Calculated properties

GGA-PBEsol gives the (010) Hf1 N3 Nb1 Zr1 surface (Imm2, #44) (8.9 Å slab) a surface energy σ of 1.67 J m-2.

PET-OMat-S (machine-learned potential) predicts that the (110) zinc blende GaAs surface (F-43m, #216) (16.1 Å slab) has a surface energy σ of 0.55 J m-2. Experiment gives it a surface energy of 0.86 J/m² (zinc-blende, (110) face).

r2SCAN+rVV10 predicts that the (010) surface of HfTiN (Cmmm) (3.7 Å film) (remark: doubtful: it includes the strain energy of another functional's geometry) has a surface energy σ of 2.95 J m-2.

PBE+D3(BJ) gives the (001) surface of KF (Fm-3m) (13.6 Å film) (remark: doubtful: it includes the strain energy of another functional's geometry) a surface energy σ of 0.33 J m-2.

GGA-PBEsol predicts that the (110) surface of Ni2MgSn (Fm-3m) (8.6 Å film) has a surface energy σ of 1.16 J m-2.

LDA predicts that the (001) Na4 S4 Sn1 surface (P-421c, #114) (3.5 Å slab) (remark: doubtful: it includes the strain energy of another functional's geometry) has a surface energy σ of 0.41 J m-2.

PET-OMAD-S (machine-learned potential) gives the (11-20) F6 Rb1 Sn1 Tl1 surface (P3m1, #156) (9.3 Å slab) a surface energy σ of 0.23 J m-2.

PET-OMat-S (machine-learned potential) gives the (10-10) N6 Nb1 Ta5 surface (P-62m, #189) (4.5 Å slab) a surface energy σ of 2.78 J m-2.

GGA-PBE gives the (0001) Hg3 Li1 surface (P63/mmc, #194) (9.6 Å slab) (remark: doubtful) a surface energy σ of 0.36 J m-2.

GGA-PBEsol gives the (11-20) Sb2 Sr1 Zn2 surface (P-3m1, #164) (4.5 Å slab) a surface energy σ of 0.47 J m-2.

GGA-PBE predicts that the (11-20) Ba1 Ce1 F2 O2 surface (R3m, #160) (4.1 Å slab) has a surface energy σ of 0.37 J m-2.

PET-OMAD-S (machine-learned potential) predicts that the (010) N3 Nb2 Ta1 surface (Cm, #8) (5.9 Å slab) has a surface energy σ of 2.87 J m-2.

r²SCAN gives the (100) Ba2 O6 Pb1 Sn1 surface (I4/m, #87) (11.8 Å slab) a surface energy σ of 1.09 J m-2.

r²SCAN predicts that the (100) surface of HfO2 (P42/nmc) (7.1 Å film) (remark: doubtful: it includes the strain energy of another functional's geometry) has a surface energy σ of 1.30 J m-2.

r²SCAN gives the (100) surface of Zn5S4Te (I-4m2) (7.8 Å film) a surface energy σ of 0.43 J m-2.

GGA-PBE predicts that the (11-20) ordered Mg0.5Zn0.5O surface (R3m, #160) (8.2 Å slab) has a surface energy σ of 1.10 J m-2.

GGA-PBE predicts that the (101) B1 Co2 surface (I4/mcm, #140) (6.5 Å slab) has a surface energy σ of 2.69 J m-2.

LDA gives the (0001) surface of ZnAg3 (P63/mmc) (9.3 Å film) (remark: doubtful: it includes the strain energy of another functional's geometry) a surface energy σ of 1.14 J m-2.

GGA-PBEsol predicts that the (10-10) Ga1 Rh1 Th1 surface (P-62m, #189) (18.4 Å slab) has a surface energy σ of 1.64 J m-2.

vdW-DF-C09 predicts that the (110) surface of W5Mo2 (C2/m) (8.6 Å film) (remark: doubtful: it includes the strain energy of another functional's geometry) has a surface energy σ of 4.08 J m-2.

r²SCAN predicts that the (100) Ge2 Si2 Ta1 W1 surface (C2/m, #12) (16.4 Å slab) (remark: doubtful: it includes the strain energy of another functional's geometry) has a surface energy σ of 1.82 J m-2.

GGA-PBEsol gives the (11-20) Al2 As1 Ga1 P2 surface (P3m1, #156) (7.8 Å slab) a surface energy σ of 0.86 J m-2.

GGA-PBEsol gives the (110) Bi2 In2 Ni3 surface (C2/m, #12) (11.9 Å slab) (remark: doubtful: it includes the strain energy of another functional's geometry) a surface energy σ of 1.20 J m-2.

r²SCAN predicts that the (100) Fe1 Ni1 surface (C2, #5) (8.1 Å slab) (remark: doubtful: it includes the strain energy of another functional's geometry) has a surface energy σ of 2.17 J m-2.